Calculated properties

Crystal & Case & Method & Remark & Result \\
\hline
a free-standing (010) film of 6 cation layers cut from polar orthorhombic (Pmn21) HfO2 & indexed on a 3.4 × 5.1 × 3.8 Å cell, bare & r2SCAN+rVV10 & not checked against measurements & average surface M–O_2c bond length 1.98 Å; average Bader charge of 2-fold coordinated surface O -1.25 e; average surface M–O_4c bond length 2.21 Å; average Bader charge of 4-fold coordinated surface O -1.35 e \\
free-standing (100) slab of polar orthorhombic (Pca21) ZrO2 with 6 cation layers & polar axis c, 1×2 cell, bare & r2SCAN+rVV10 & not checked against measurements & average surface M–O_2c bond length 2.02 Å; average Bader charge of 2-fold coordinated surface O -1.27 e; average surface M–O_3c bond length 2.10 Å; average Bader charge of 3-fold coordinated surface O -1.32 e; average surface M–O_4c bond length 2.24 Å; average Bader charge of 4-fold coordinated surface O -1.35 e \\